Computed values

crystal	symmetry	lab value	functional	ΔHf [eV atom⁻¹]
TbNiGe3	Cmmm	-	r2SCAN	-0.6
NaTaWO6	R3, rhombohedral	-	r2SCAN	-2.6
TmNi2B2	C2/c	-	PBE	-0.6
YMgAu2	Fm-3m, cubic	-	PBE	-0.8
ScMn4Be8	I4/mmm, tetragonal	-	r2SCAN	-0.1
Cs3Pb3Bi	Cm	-	r2SCAN	-0.4
Sc3VH8	Pm-3m, cubic	-	r2SCAN	-0.6
beta-CrAsO4	-	CrAsO4 (phase not stated): formation enthalpy -1062.1 kJ/mol, or -1.8347 eV/atom (298.15 K)	r2SCAN+U	-1.8
AuRuF6	P-1, triclinic	-	r2SCAN	-1.6
W4B2C3	R-3m	-	r2SCAN	-0.2
Ca3ZnMnO6	R-3c, rhombohedral	-	r2SCAN+U	-2.7
Rh4Bi3Sb	Pm, monoclinic	-	r2SCAN	-0.3